Calculated properties

formula  space group  functional  remark  result
SnPbSi  P3m1  SevenNet-l3i5 (machine-learned potential)  doubtful: it relaxed to a cell whose proportions differ from the given one's by over 8%  formation enthalpy 0.3 eV per atom
cubic HgKPSr  #216  DFT-LDA  -  CBM effective mass 0.19 m₀